crystal & symmetry & theory & remark & Ba$_3$Zr$_2$PbO$_9$–Sr$_3$Zr$_2$PbO$_9$ mixing energy (P-3m1 endmembers as reference) [meV/atom] \\
\hline
Ba$_2$SrZr$_2$PbO$_9$ & P-3m1 & LDA & doubtful: it includes the strain energy of another functional's geometry & -0.220 \\